First-principles data

beta-Si3N4 in P63/m, C on Si's site next to interstitial H, charge +1, atom: C with 3 N at 1.37 to 1.41 Å, part of the defect
functional: HSE06 ΔSCF on r²SCAN geometries
remark: such values missed their lab check
core-level C 1s binding-energy shift (relative to C on Si's site at charge 0): 0.25 eV

a shorted capacitor of wurtzite Al0.67Sc0.33N (0001) between Pt(111) electrodes, 8 cation planes thick, ordered alloy with zigzag chains of the rarer cation, fcc Pt strained to fit the film, abrupt single-domain model, with 1/3 N removed for each outermost cation at its top interface, polarized toward the top interface
functional: LDA on r²SCAN+rVV10 geometries
remark: not checked against measurements; a band edge may be pinned at the Fermi level
out-of-plane electric field in the film (negative if it opposes the polarization): -7.0 MV/cm

the aqueous cleavage of the Si-Ge bond of SiH3-GeH3 (a cluster model of SiGe) by HF, 3 further explicit waters, etchant at 1 mol/L, associative path
functional: ωB97M-V/SMD//B3LYP-D4
remark: this method missed its lab check; ωB97M-V's barriers for Ge and SiGe are far above those from measured etch rates
gas-phase electronic part of the Gibbs energy barrier at 25 °C: 153.1 kJ/mol
continuum solvation part of the Gibbs energy barrier at 25 °C: -96.3 kJ/mol
zero-point part of the Gibbs energy barrier at 25 °C: -8.0 kJ/mol
thermal enthalpy part of the Gibbs energy barrier at 25 °C: 4.6 kJ/mol
entropic (-TΔS) part of the Gibbs energy barrier at 25 °C: 31.7 kJ/mol

bare a-InGaZnO4, C atom (bonded to H, O and 2 C) of intact adsorbed iPrOH, adsorbate coverage of 0.86 per nm²
functional: r²SCAN ΔSCF on r²SCAN+rVV10 geometries
remark: its lab check passed, but had no case like this; one small patch, and a learned potential made the glass
core-level C 1s binding energy (from the vacuum level of the adsorbate-free surface, calibrated to one measured line): 292.61 eV

La-doped wurtzite Al0.75Sc0.25N with La on 4.17% of cation sites, zero external stress, random alloy modelled by one Al34Sc12La2N48 SQS
functional: r²SCAN+rVV10
mean Born effective charge of Al (perpendicular to c): 2.62 e
mean Born effective charge of Al (along c): 2.71 e
mean Born effective charge of Sc (perpendicular to c): 3.04 e
mean Born effective charge of Sc (along c): 3.28 e
mean Born effective charge of La (perpendicular to c): 3.88 e
mean Born effective charge of La (along c): 3.91 e

B-doped wurtzite Al0.67Sc0.33N with B on 8.33% of cation sites, (0001) film, +2% epitaxial strain, one Al28Sc16B4N48 SQS supercell, single-domain state
functional: PBEsol
remark: the same calculation in r2SCAN+rVV10 missed its lab check
piezoelectric constant d33,f of a clamped film (along its normal): 24.47 pm/V

zinc-blende SiGe in F-43m, Cu on Si's site, an ordered alloy, charge -2, spin 1/2, about Cs symmetry, nucleus: Ge with 1 Cu at 2.36 Å and 3 Si at 2.38 to 2.41 Å, with the most spin
functional: r²SCAN on HSE06 geometries
remark: the isotropic part lacks core polarization
isotropic ⁷³Ge hyperfine coupling a: -80.0 MHz
axial ⁷³Ge hyperfine coupling b (A∥ = a + 2b): -9.47 MHz

isolated neutral H–Os diatomic system, state: lowest found, ratio: interaction energy / unscreened nuclear repulsion energy
functional: scalar-relativistic r²SCAN
remark: not checked against measurements; lacks spin-orbit coupling, which matters here
screening function (1 Å apart): 0.00553
screening function (1.1 Å apart): 0.00211
screening function (1.2 Å apart): -0.000346
screening function (1.3 Å apart): -0.00207

monoclinic HfO2 in P21/c, P on O's site, on the O site with 4 Hf neighbours at a mean 2.20 Å, net spin 0 μB at charge +3 and 1 μB at charge +2, in a metastable form at charge +2
functional: DD-r²SCAN + one-dimensional multiphonon theory with HSE06 coupling
remark: it has rearranged away from the named sites; one charge is never the lowest (negative U); the carrier changes its orbital on the way; from an extrapolated curve; near or past the s-wave limit, so it only shows fast capture; such values missed their lab check badly, and real capture can be far faster
direct multiphonon capture cross-section at 300 K (electron capture at charge +3): 9e-14 cm²

second transition state in the aqueous cleavage of the Si-N bond of Si(NH2)2(OH)-NHSiH3 (a cluster model of silicon nitride) by H3PO4 with H3O⁺, 3 further explicit waters, etchant at 1 mol/L, its parts already together, associative path; at this point: H transfer
functional: ωB97M-V/SMD//B3LYP-D4
Si-N Wiberg bond order (bond to the leaving group): 0.63
intrinsic atomic orbital charge on the central Si: 1.82 e
intrinsic atomic orbital charge on the leaving N: -1.06 e

the reaction CHCHO* → HCO* + CH* on Rh(111)
functional: rev-vdW-DF2
C-C distance in the transition state (breaking bond): 1.81 Å
magnitude of the transition state's imaginary frequency (rigid slab): 485 cm-1
net Bader charge on the adsorbate in the transition state: -0.53 e
zero-point correction to the forward barrier: -0.08 eV

transition state of the gas-phase silylation Al(N(CH3)2)3 + SiH4 → Al(N(CH3)2)2(SiH3) + HN(CH3)2, on the singlet potential energy surface
functional: ωB97X-D3(BJ)
magnitude of the imaginary frequency: 1400 cm-1
Al-H distance (additional bond between the two reactants): 1.84 Å
Al-H Mayer bond order (additional bond between the two reactants): 0.21
total Hirshfeld charge on the first reactant's atoms: 0.07 e

a-SiO2 with an OH site density of 4.1 sites/nm², reaction O-H* + Si(nPr)(OMe)3 → O-Si(nPr)(OMe)2* + MeOH (Si(nPr)(OMe)3 = trimethoxy(propyl)silane), 10 Pa gas pressure, 1.45 nm² cell
functional: transition-state theory on r²SCAN+rVV10
remark: this method missed its lab check on sticking probabilities; one patch of a glass that a learned potential made; the slab has a lower form
Arrhenius activation energy of the reaction from the adsorbed state (250 °C): 1.30 eV
log10 of the prefactor of the reaction from the adsorbed state in s⁻¹ (250 °C): 12.0
log10 of the rate constant of the reaction from the adsorbed state in s⁻¹ (250 °C): -0.6
log10 of the reverse rate constant in s⁻¹ (250 °C): 0.4
log10 of the reaction probability per collision (250 °C): -8.4

m-zirconium dioxide, F substitutional on O (F_O), charge 0, spin 1/2, on the O site with 3 Zr at a mean 2.09 Å, about C1 symmetry, nucleus: Zr with 7 O at 2.06 to 2.29 Å, 5.73 Å from the atom with the most spin
functional: r²SCAN on HSE06 geometries
remark: not checked against measurements
quadrupole coupling eQVzz/h of ⁹¹Zr: -24.1 MHz

splitting of Co(CH2CHCH2)(CO)3* into Co(CO)3* and CH2CHCH2* on the CoSi2(111) surface with silicon as the outermost layer
functional: rev-vdW-DF2
remark: this method puts whole depositions too far uphill; an adsorbed state has a lower form, perhaps behind a barrier
reaction energy (each species adsorbed separately): -1.64 eV

beta-gallium(III) oxide in C2/m, vacancy-N pair (Va_Ga–N_O), charge -1, spin 1/2, on the Ga site with 4 O at a mean 1.84 Å and the O site with 3 Ga at a mean 1.87 Å, about C1 symmetry, nucleus: Ga with 5 O at 1.92 to 2.01 Å and 1 N at 2.12 Å, part of the defect, 2.12 Å from the atom with the most spin
functional: HSE06
remark: this charge is never the stable one; the isotropic part lacks core polarization
isotropic ⁶⁹Ga hyperfine coupling a: -51.6 MHz
axial ⁶⁹Ga hyperfine coupling b (A∥ = a + 2b): -0.48 MHz